{"compound": "γ-tungstia (001) surface", "method": "the study of adsorption in HSE06+D4 (starting from r2SCAN's structures)", "adsorption energy of NH3 by HSE06+D4 [eV]": -1.42}